Computed values

Q: What does r²SCAN give for cubic PdMgTe (100) in F$\bar{4}$3m, No. 216?
A: The WF is 4.10 eV.

Task: estimate the r²SCAN result for tetragonal ordered CdW$_{0.5}$Mo$_{0.5}$O$_4$ in I$\bar{4}$, No. 82.
Answer: net magnetic moment μ 0.00 μ_B/atom

Q: What does r2SCAN+U+rVV10 give for monoclinic V$_3$CaO$_8$ in C2/m, No. 12 (remark: the magnetic order is undecided)?
A: The net magnetic moment μ is 0.08 μ_B/atom.

Q: What does r²SCAN give for monoclinic Cr$_5$Te$_8$ in C2/m, No. 12?
A: The heat of formation is -0.44 eV per atom.

Q: What does r2SCAN+U give for monoclinic RuCoSr$_2$O$_6$ in C2/m, No. 12?
A: The max. atomic moment is 2.92 μB, the saturation magnetic polarisation J$_s$ is 0.00 T and the ferromagnetic stabilization energy relative to the lowest competing magnetic order is -66 meV per magnetic atom.

Task: estimate the r2SCAN+rVV10 result for Cu2CdSiS4 in Pmn21.
Answer: ρ$_{calc}$ 4.35 g/cm3, energy relative to competing phases -16 meV atom⁻¹ and crystal binding energy relative to isolated atoms 3.98 eV per atom
As measured, it has a density of 4.27 g/cm³ (orthorhombic, X-ray density).

Q: What does HSE06 give for monoclinic KHS$_3$ in P2$_1$, No. 4?
A: The calculated band gap E$_g$ is 2.87 eV.

Task: estimate the r²SCAN result for Hf3NbC4 in R-3m.
Answer: mean atomic volume 12.2 Å³/atom

Q: What does r2SCAN+DMFT at 600 K give for tetragonal V$_8$N in P4$_2$/mnm, No. 136?
A: The magnetic-ion share of the DMFT DOS at the gap edge where that share is smaller (0 if gapless or if a wide band sets the gap) is 0.00 %.

Task: estimate the r²SCAN result for Sr2AlO3F in P4/nmm.
Answer: calculated lowest direct bandgap 4.93 eV

Q: What does r²SCAN give for triclinic Nb$_4$MnLi$_3$O$_{12}$ in P1, No. 1?
A: The net magnetic moment μ is 0.20 μ_B/atom.

Task: estimate the r²SCAN result for ScHBr2 in P63/mmc.
Answer: mean atomic volume 20.3 Å³/atom